| formula | space group | case | functional | remark | result | lab value |
|---|---|---|---|---|---|---|
| Nb3Mo2Ru | - | thin film exposing the (010) face, ~14 Å thick ({110} of the parent cubic lattice), outermost Ru replaced by Ag | hybrid DFT (HSE06) | - | calculated band-gap energy 0.00 eV | - |
| CdSn4Te5 | No. 139 | - | DFT (PBEsol) | - | average DOS within approximately ±0.2 eV of the Fermi level 0.146 states/eV per atom; shear modulus (VRH average) 26.02 GPa; Young's modulus (Voigt–Reuss–Hill average) 66.17 GPa; stiffness matrix element C11 80.76 GPa; stiffness matrix element C12 48.55 GPa; stiffness matrix element C13 12.49 GPa | - |
| NaBH3 | No. 2 | (010) facet, 12.7 Å thick | TM | doubtful: it includes the strain energy of another functional's geometry | γ_surf 0.30 J m⁻² | - |
| Mg4Pt2PdAg | No. 166 | - | DFT (r2SCAN) | - | average DOS within approximately ±0.2 eV of the Fermi level 0.313 states/eV per atom | - |
| ScCd3InO6 | R3m | neutral Sc-on-In antisite, 44-atom cell | DFT (r2SCAN) | - | mean outward displacement of first-shell atoms from the defect site -0.044 Å; greatest distance moved by any host atom 0.045 Å | - |
| BaSrZnAs2 | Cmc21 | neutral As vacancy (6-fold site), 30-atom cell | DFT (PBEsol) | - | calculated largest eigenvalue gap in the neighborhood of the Fermi level 0.366 eV; calculated energy gap between occupied and unoccupied states 0.000 eV | - |
| HfZrN2 | P63/mmc | - | r2SCAN-L | - | average DOS within approximately ±0.2 eV of the Fermi level 0.071 states/eV per atom | - |
| HfPd6Zn5 | No. 65 | - | hybrid DFT (HSE06) | - | calculated band-gap energy 0.00 eV | - |
| Bi2S2Se | - | neutral Va(Se) defect in a sheet, 35 atoms/cell | DFT (r2SCAN) | - | E_vac − E_CBM 4.88 eV | - |
| ScPt3Ga3 | No. 148 | - | r2SCAN+rVV10 | - | average DOS within approximately ±0.4 eV of the Fermi level 0.265 states/eV per atom | - |
| Ge5Si | No. 4 | (100) facet, 11.8-Å-thick slab passivated with hydrogen | BLYP | - | E_vac − E_CBM 3.65 eV | - |
| HfIrCoAl | No. 216 | neutral Va(Ir) defect, 32-atom cell, μ_i = μ_i(pure element) | DFT (PBEsol) | - | defect formation enthalpy ΔH_f 1.79 eV | - |
| ZrSn2PtS8 | No. 12 | In(Sn) defect, 1 in every 4 substituted | hybrid DFT (HSE06) | - | calculated largest eigenvalue gap in the neighborhood of the Fermi level 1.355 eV; calculated energy gap between occupied and unoccupied states 0.000 eV | - |
| ScTiRu6B | F-43m | - | hybrid DFT (HSE06) | doubtful: it includes the strain energy of another functional's geometry | formation energy from the elements -0.36 eV per atom | - |
| In5AsSb4 | No. 166 | (11-20) facet, 8.4 Å thick | hybrid DFT (HSE06) | doubtful: it includes the strain energy of another functional's geometry | γ_surf 0.41 J m⁻² | - |
| EuNbO4 (europium orthoniobate) | No. 15 | - | DFT (r2SCAN) | - | average DOS within approximately ±0.4 eV of the Fermi level 0.168 states/eV per atom; spin polarisation in the vicinity of the Fermi level 99.17 %; max. atomic spin moment m_s 5.850 μB | - |
| CaPS3 | - | Se substituting for P in a sheet, 1 in 6 | DFT (PBEsol) | doubtful: the cell's symmetry or starting geometry may have kept it from a lower structure | max. atomic spin moment m_s 0.132 μB | - |
| Ti4CN3 | No. 13 | (010) facet, 12.0 Å thick | PBEsol+DMFT | - | calculated band-gap energy 0.00 eV | - |
| MgIr4Zn2Ga | No. 123 | Pb(Ga) defect, 1 in every 4 substituted | r2SCAN+SOC | doubtful: it includes the strain energy of another functional's geometry | substitutional energy 2.39 eV | - |
| OsSbTe | P21/c | (001) surface, 9.2 Å film | hybrid DFT (HSE06) | doubtful | work function 4.81 eV | - |
| Ca5LaAg4Ga2 | No. 107 | dopants on mutually distant sites | DFT-LDA | doubtful: it includes the strain energy of another functional's geometry | energy of the pair relative to the two isolated defects -0.172 eV | - |
| Pt2Ni | No. 139 | (100) facet, 4.1 Å thick | DFT (PBEsol) | - | net magnetization 0.60 Bohr magnetons per atom | - |
| Zr5N5O2 | C2/m | neutral N interstitial, 36-atom cell | r2SCAN+D3(BJ)-ATM | - | average DOS within approximately ±0.4 eV of the Fermi level 0.088 states/eV per atom | - |
| CaIrP | No. 198 | - | hybrid DFT (HSE06) | - | average DOS within approximately ±0.4 eV of the Fermi level 0.185 states/eV per atom | - |
| Cs3Ag3P2 | No. 166 | neutral Va(P) defect, 32-atom cell, μ_i = μ_i(pure element) | DFT (r2SCAN) | - | defect formation enthalpy ΔH_f 2.81 eV | - |
| Cs2Pd3S4 | No. 69 | (110) facet, 5.4 Å thick | PET-OMat-S (machine-learned potential) | - | γ_surf 0.57 J m⁻² | - |
| Hf3N2O3 | No. 36 | P(N) defect (3-fold site), 1 in every 8 substituted | DFT (r2SCAN) | - | a 3.919 Å; b-axis lattice constant 10.78 Å; c-axis length 10.78 Å; average nearest-neighbor distance at the 3-coordinate dopant site 2.504 Å; relative change in mean atomic volume 1.623 % | - |
| B3 aluminum antimonide | - | Cl(Sb) defect, 1 in every 16 substituted | AM05 | - | calculated largest eigenvalue gap in the neighborhood of the Fermi level 0.680 eV; calculated energy gap between occupied and unoccupied states 0.160 eV | undoped AlSb (zincblende, F-43m): band gap 1.62 eV |
| Ti2Ni2Al | No. 127 | - | DFT (PBEsol) | - | wavenumber of the lowest-lying optical phonon at the Brillouin zone centre (negative if imaginary) 131.8 1/cm | - |
| La2Rh4ZnGe3 | No. 21 | Sn(Ge) defect (4-fold site), 1 in every 9 substituted | SevenNet-l3i5 (machine-learned potential) | - | substitutional energy 0.06 eV | - |
| MgCN2 (magnesium cyanamide) | No. 166 | (11-20) facet, 8.2 Å thick | SCAN | - | E_vac − E_VBM 5.52 eV | - |
| Cd4Se3Te | No. 160 | (11-20) facet, 8.7 Å thick | DFT (PBEsol) | - | E_vac − E_CBM 4.25 eV | - |